Relaxed structures from a DFT study of SiHI2 adsorbed on Si-terminated tetragonal MoSi2(112) precovered with 6.5 Br per nm²

They can include metastable forms and reference structures, such as a clean host or a free molecule. Learned potentials proposed many of the starting structures, and made any amorphous part.

A slab (Br8HI2Mo24Si61), relaxed in rev-vdW-DF2 with the first 48 atoms held:
96
Lattice="12.8556 0 0 -3.222 9.6417 0 0 0 25" pbc="T T F"
Si 3.178 3.18 6
Si 9.606 3.18 6
Si -0.039 6.394 6
Si 6.389 6.394 6
Si 3.172 9.608 6
Si 9.6 9.608 6
Si 5.609 2.397 6.673
Si 12.036 2.397 6.673
Si 2.392 5.611 6.673
Si 8.82 5.611 6.673
Si -0.825 8.825 6.673
Si 5.603 8.825 6.673
Mo 1.581 1.583 7.321
Mo 8.009 1.583 7.321
Mo 4.793 4.797 7.321
Mo 11.22 4.797 7.321
Mo 1.576 8.011 7.321
Mo 8.004 8.011 7.321
Si 3.982 0.769 7.968
Si 10.41 0.769 7.968
Si 0.765 3.983 7.968
Si 7.193 3.983 7.968
Si 3.977 7.197 7.968
Si 10.404 7.197 7.968
Si 3.196 3.199 8.641
Si 9.624 3.199 8.641
Si -0.02 6.413 8.641
Si 6.407 6.413 8.641
Si 3.191 9.627 8.641
Si 9.619 9.627 8.641
Mo 5.597 2.385 9.289
Mo 12.024 2.385 9.289
Mo 2.38 5.599 9.289
Mo 8.808 5.599 9.289
Mo -0.836 8.813 9.289
Mo 5.591 8.813 9.289
Si 1.57 1.571 9.937
Si 7.997 1.571 9.937
Si 4.781 4.785 9.937
Si 11.209 4.785 9.937
Si 1.564 7.999 9.937
Si 7.992 7.999 9.937
Si 4 0.787 10.609
Si 10.428 0.787 10.609
Si 0.784 4.001 10.609
Si 7.212 4.001 10.609
Si 3.995 7.215 10.609
Si 10.423 7.215 10.609
Mo 9.614 3.201 11.243
Mo 3.184 3.205 11.288
Mo -0.037 6.384 11.267
Mo 6.386 6.387 11.255
Mo 3.208 9.615 11.277
Mo 9.624 9.607 11.254
Si 2.347 5.67 11.845
Si 5.601 2.381 11.903
Si 12.003 2.396 11.882
Si 8.775 5.646 11.86
Si -0.8 8.797 11.863
Si 5.619 8.821 11.871
Si 1.586 1.573 12.601
Si 8.06 1.6 12.589
Si -1.486 4.721 12.578
Si 4.918 4.721 12.589
Si 8.025 8.004 12.73
Si 1.602 8.001 12.799
Mo 4.008 0.773 13.127
Mo 10.457 0.792 13.133
Mo -2.406 7.25 13.198
Mo 4.045 7.277 13.224
Mo 0.835 3.951 13.265
Mo 7.248 3.95 13.254
Si 6.407 6.462 13.798
Si 9.661 9.552 13.797
Si -0.042 6.557 13.851
Si 3.216 9.572 13.854
Si 9.524 4.875 14.002
Si 3.051 5.068 14.054
Si 3.056 2.788 14.158
Si -0.523 2.099 14.471
Si 5.874 2.112 14.505
Si 9.318 2.593 14.481
Si 6.046 8.729 14.507
Si -0.681 8.901 14.49
Br 6.554 5.037 15.691
Br 0.134 5.067 15.691
Br 9.675 6.514 15.707
Br 3.321 6.612 15.803
Br -0.46 1.884 16.745
Br 8.863 2.487 16.73
Br 6.28 8.521 16.754
Br -0.816 8.75 16.751
Si 5.542 2.189 16.891
I 3.114 2.828 17.216
H 6.19 3.156 17.811
I 2.701 9.63 17.933

A slab (Br8HI2Mo24Si61), relaxed in rev-vdW-DF2 with the first 48 atoms held:
96
Lattice="12.8556 0 0 -3.222 9.6417 0 0 0 25" pbc="T T F"
Si 3.178 3.18 6
Si 9.606 3.18 6
Si -0.039 6.394 6
Si 6.389 6.394 6
Si 3.172 9.608 6
Si 9.6 9.608 6
Si 5.609 2.397 6.673
Si 12.036 2.397 6.673
Si 2.392 5.611 6.673
Si 8.82 5.611 6.673
Si -0.825 8.825 6.673
Si 5.603 8.825 6.673
Mo 1.581 1.583 7.321
Mo 8.009 1.583 7.321
Mo 4.793 4.797 7.321
Mo 11.22 4.797 7.321
Mo 1.576 8.011 7.321
Mo 8.004 8.011 7.321
Si 3.982 0.769 7.968
Si 10.41 0.769 7.968
Si 0.765 3.983 7.968
Si 7.193 3.983 7.968
Si 3.977 7.197 7.968
Si 10.404 7.197 7.968
Si 3.196 3.199 8.641
Si 9.624 3.199 8.641
Si -0.02 6.413 8.641
Si 6.407 6.413 8.641
Si 3.191 9.627 8.641
Si 9.619 9.627 8.641
Mo 5.597 2.385 9.289
Mo 12.024 2.385 9.289
Mo 2.38 5.599 9.289
Mo 8.808 5.599 9.289
Mo -0.836 8.813 9.289
Mo 5.591 8.813 9.289
Si 1.57 1.571 9.937
Si 7.997 1.571 9.937
Si 4.781 4.785 9.937
Si 11.209 4.785 9.937
Si 1.564 7.999 9.937
Si 7.992 7.999 9.937
Si 4 0.787 10.609
Si 10.428 0.787 10.609
Si 0.784 4.001 10.609
Si 7.212 4.001 10.609
Si 3.995 7.215 10.609
Si 10.423 7.215 10.609
Mo 3.204 3.197 11.249
Mo 9.602 3.201 11.244
Mo -0.034 6.415 11.278
Mo 6.416 6.401 11.299
Mo 3.21 9.625 11.292
Mo 9.613 9.602 11.264
Si 5.61 2.408 11.864
Si 12.005 2.423 11.88
Si 2.415 5.61 11.873
Si 8.759 5.624 11.89
Si -0.828 8.809 11.856
Si 5.602 8.824 11.982
Si 8.06 1.628 12.635
Si -1.486 4.754 12.597
Si 8.091 7.995 12.592
Si 1.571 1.585 12.692
Si 4.78 4.793 12.691
Si 1.544 8.001 12.755
Mo 3.958 0.791 13.087
Mo 0.831 3.994 13.123
Mo 3.956 7.17 13.144
Mo 10.496 0.82 13.155
Mo -2.375 7.254 13.235
Mo 7.202 3.95 13.269
Si 6.242 0.174 13.774
Si 3.159 3.157 13.827
Si 9.645 9.601 13.813
Si 0.039 6.361 13.888
Si 6.251 6.584 13.873
Si 9.531 4.811 14.001
Si -0.449 2.267 14.478
Si 5.432 2.445 14.496
Si 2.454 5.565 14.492
Si -0.715 8.924 14.463
Si 9.294 2.534 14.556
Si 6.865 8.716 14.755
Br 3.842 8.581 15.551
Br 6.674 5.113 15.669
Br 9.899 6.383 15.748
Br -0.327 2.131 16.729
Br -0.838 9.16 16.704
Br 5.254 2.159 16.75
Br 8.88 2.412 16.776
Si 2.418 5.082 16.835
H 2.54 3.605 17.019
Br 7.288 8.538 16.956
I 0.252 5.769 17.784
I 4.177 6.09 18.267

A slab (Br8HI2Mo24Si61), relaxed in rev-vdW-DF2 with the first 48 atoms held:
96
Lattice="12.8556 0 0 -3.222 9.6417 0 0 0 25" pbc="T T F"
Si 3.178 3.18 6
Si 9.606 3.18 6
Si -0.039 6.394 6
Si 6.389 6.394 6
Si 3.172 9.608 6
Si 9.6 9.608 6
Si 5.609 2.397 6.673
Si 12.036 2.397 6.673
Si 2.392 5.611 6.673
Si 8.82 5.611 6.673
Si -0.825 8.825 6.673
Si 5.603 8.825 6.673
Mo 1.581 1.583 7.321
Mo 8.009 1.583 7.321
Mo 4.793 4.797 7.321
Mo 11.22 4.797 7.321
Mo 1.576 8.011 7.321
Mo 8.004 8.011 7.321
Si 3.982 0.769 7.968
Si 10.41 0.769 7.968
Si 0.765 3.983 7.968
Si 7.193 3.983 7.968
Si 3.977 7.197 7.968
Si 10.404 7.197 7.968
Si 3.196 3.199 8.641
Si 9.624 3.199 8.641
Si -0.02 6.413 8.641
Si 6.407 6.413 8.641
Si 3.191 9.627 8.641
Si 9.619 9.627 8.641
Mo 5.597 2.385 9.289
Mo 12.024 2.385 9.289
Mo 2.38 5.599 9.289
Mo 8.808 5.599 9.289
Mo -0.836 8.813 9.289
Mo 5.591 8.813 9.289
Si 1.57 1.571 9.937
Si 7.997 1.571 9.937
Si 4.781 4.785 9.937
Si 11.209 4.785 9.937
Si 1.564 7.999 9.937
Si 7.992 7.999 9.937
Si 4 0.787 10.609
Si 10.428 0.787 10.609
Si 0.784 4.001 10.609
Si 7.212 4.001 10.609
Si 3.995 7.215 10.609
Si 10.423 7.215 10.609
Mo 3.203 3.196 11.238
Mo 9.608 3.202 11.243
Mo 3.192 9.622 11.237
Mo 9.617 9.608 11.249
Mo -0.035 6.407 11.273
Mo 6.409 6.393 11.267
Si 5.609 2.377 11.883
Si 12.006 2.406 11.887
Si 2.412 5.605 11.889
Si 8.753 5.661 11.884
Si -0.821 8.809 11.866
Si 5.595 8.837 11.881
Si 8.027 1.619 12.558
Si -1.471 4.754 12.61
Si 1.591 1.567 12.719
Si 4.786 4.779 12.721
Si 1.611 8.042 12.704
Si 8.017 8.027 12.758
Mo 4.001 0.791 13.114
Mo 0.838 3.982 13.127
Mo 3.996 7.224 13.111
Mo 10.43 0.817 13.155
Mo 7.221 3.93 13.245
Mo -2.383 7.265 13.227
Si 3.195 3.143 13.821
Si 6.279 6.642 13.818
Si 9.614 9.6 13.8
Si 0.074 6.373 13.878
Si 9.534 4.872 13.998
Si 3.03 9.382 14.306
Si 5.707 2.189 14.461
Si -0.523 2.268 14.486
Si 9.24 2.596 14.524
Si 2.54 5.561 14.515
Si -0.737 8.95 14.472
Si 5.532 9.009 14.483
Br 6.669 5.197 15.579
Br 9.802 6.499 15.733
Br 2.514 8.586 16.419
Br 6.151 8.669 16.65
Br -0.504 2.113 16.734
Br 5.227 2.394 16.684
Br -1.061 9.248 16.689
Br 8.837 2.6 16.754
Si 2.352 4.975 16.832
H 2.306 3.484 16.907
I 0.164 5.785 17.644
I 4.076 5.681 18.449

A slab (Br8HI2Mo24Si61), relaxed in rev-vdW-DF2 with the first 48 atoms held:
96
Lattice="12.8556 0 0 -3.222 9.6417 0 0 0 25" pbc="T T F"
Si 3.178 3.18 6
Si 9.606 3.18 6
Si -0.039 6.394 6
Si 6.389 6.394 6
Si 3.172 9.608 6
Si 9.6 9.608 6
Si 5.609 2.397 6.673
Si 12.036 2.397 6.673
Si 2.392 5.611 6.673
Si 8.82 5.611 6.673
Si -0.825 8.825 6.673
Si 5.603 8.825 6.673
Mo 1.581 1.583 7.321
Mo 8.009 1.583 7.321
Mo 4.793 4.797 7.321
Mo 11.22 4.797 7.321
Mo 1.576 8.011 7.321
Mo 8.004 8.011 7.321
Si 3.982 0.769 7.968
Si 10.41 0.769 7.968
Si 0.765 3.983 7.968
Si 7.193 3.983 7.968
Si 3.977 7.197 7.968
Si 10.404 7.197 7.968
Si 3.196 3.199 8.641
Si 9.624 3.199 8.641
Si -0.02 6.413 8.641
Si 6.407 6.413 8.641
Si 3.191 9.627 8.641
Si 9.619 9.627 8.641
Mo 5.597 2.385 9.289
Mo 12.024 2.385 9.289
Mo 2.38 5.599 9.289
Mo 8.808 5.599 9.289
Mo -0.836 8.813 9.289
Mo 5.591 8.813 9.289
Si 1.57 1.571 9.937
Si 7.997 1.571 9.937
Si 4.781 4.785 9.937
Si 11.209 4.785 9.937
Si 1.564 7.999 9.937
Si 7.992 7.999 9.937
Si 4 0.787 10.609
Si 10.428 0.787 10.609
Si 0.784 4.001 10.609
Si 7.212 4.001 10.609
Si 3.995 7.215 10.609
Si 10.423 7.215 10.609
Mo 9.605 3.202 11.228
Mo 3.196 9.626 11.244
Mo 9.608 9.605 11.238
Mo 3.187 3.197 11.264
Mo -0.023 6.398 11.279
Mo 6.42 6.392 11.293
Si 5.628 2.399 11.861
Si 11.948 2.417 11.867
Si 2.408 5.593 11.895
Si 8.767 5.651 11.887
Si -0.877 8.825 11.899
Si 5.608 8.823 11.872
Si 1.677 1.536 12.633
Si 8.038 1.61 12.594
Si -1.45 4.753 12.572
Si 4.816 4.78 12.721
Si 1.596 8.02 12.698
Si 8.061 8.036 12.681
Mo 4.041 0.787 13.098
Mo 3.983 7.215 13.101
Mo 10.406 0.779 13.151
Mo 7.235 3.924 13.247
Mo 0.867 4.037 13.242
Mo -2.381 7.249 13.261
Si 3.263 3.113 13.844
Si 6.288 6.692 13.834
Si 3.184 9.546 13.807
Si 0.094 6.394 13.856
Si -0.255 1.77 14.049
Si 9.577 4.818 13.966
Si 5.723 2.219 14.469
Si 9.325 2.568 14.535
Si -0.463 8.735 14.455
Si 5.499 8.977 14.522
Si 9.262 9.154 14.478
Si 2.852 5.447 14.569
Br 6.789 5.237 15.588
Br -0.036 3.312 15.769
Br 10.201 6.183 15.805
Br 5.564 2.091 16.725
Br 5.117 8.694 16.74
Br 8.692 9.141 16.683
Br -0.546 9.154 16.671
Br 9.202 2.633 16.804
Si 2.824 4.922 16.946
H 2.666 3.443 17.072
I 0.825 5.98 17.958
I 4.642 5.448 18.541

A slab (Br8Mo24Si60), relaxed in rev-vdW-DF2 with the first 48 atoms held:
92
Lattice="12.8556 0 0 -3.222 9.6417 0 0 0 25" pbc="T T F"
Si 3.178 3.18 6
Si 9.606 3.18 6
Si -0.039 6.394 6
Si 6.389 6.394 6
Si 3.172 9.608 6
Si 9.6 9.608 6
Si 5.609 2.397 6.673
Si 12.036 2.397 6.673
Si 2.392 5.611 6.673
Si 8.82 5.611 6.673
Si -0.825 8.825 6.673
Si 5.603 8.825 6.673
Mo 1.581 1.583 7.321
Mo 8.009 1.583 7.321
Mo 4.793 4.797 7.321
Mo 11.22 4.797 7.321
Mo 1.576 8.011 7.321
Mo 8.004 8.011 7.321
Si 3.982 0.769 7.968
Si 10.41 0.769 7.968
Si 0.765 3.983 7.968
Si 7.193 3.983 7.968
Si 3.977 7.197 7.968
Si 10.404 7.197 7.968
Si 3.196 3.199 8.641
Si 9.624 3.199 8.641
Si -0.02 6.413 8.641
Si 6.407 6.413 8.641
Si 3.191 9.627 8.641
Si 9.619 9.627 8.641
Mo 5.597 2.385 9.289
Mo 12.024 2.385 9.289
Mo 2.38 5.599 9.289
Mo 8.808 5.599 9.289
Mo -0.836 8.813 9.289
Mo 5.591 8.813 9.289
Si 1.57 1.571 9.937
Si 7.997 1.571 9.937
Si 4.781 4.785 9.937
Si 11.209 4.785 9.937
Si 1.564 7.999 9.937
Si 7.992 7.999 9.937
Si 4 0.787 10.609
Si 10.428 0.787 10.609
Si 0.784 4.001 10.609
Si 7.212 4.001 10.609
Si 3.995 7.215 10.609
Si 10.423 7.215 10.609
Mo 9.602 3.2 11.243
Mo 3.201 3.195 11.253
Mo -0.033 6.408 11.266
Mo 6.412 6.403 11.302
Mo 3.207 9.62 11.295
Mo 9.614 9.605 11.276
Si 2.418 5.619 11.833
Si 5.613 2.404 11.867
Si 12 2.417 11.874
Si 8.76 5.623 11.889
Si -0.839 8.815 11.86
Si 5.603 8.823 11.969
Si 8.061 1.625 12.641
Si -1.49 4.745 12.59
Si 8.09 7.995 12.594
Si 1.576 1.58 12.704
Si 4.798 4.783 12.671
Si 1.56 8.007 12.737
Mo 3.961 0.781 13.094
Mo 10.488 0.816 13.154
Mo 0.836 4.006 13.151
Mo -2.382 7.243 13.226
Mo 3.963 7.169 13.168
Mo 7.2 3.958 13.274
Si 6.253 0.199 13.796
Si 3.191 3.116 13.828
Si 0.022 6.377 13.842
Si -3.195 9.576 13.839
Si 6.273 6.588 13.878
Si 9.534 4.808 14.004
Si 2.473 5.515 14.295
Si -0.446 2.225 14.454
Si 5.445 2.453 14.512
Si -0.544 8.748 14.466
Si 9.294 2.534 14.555
Si 6.9 8.721 14.766
Br 3.874 8.589 15.581
Br 6.679 5.132 15.699
Br 9.995 6.316 15.777
Br -0.234 2.345 16.704
Br -0.537 8.792 16.733
Br 5.188 2.204 16.764
Br 8.88 2.386 16.774
Br 7.372 8.542 16.957
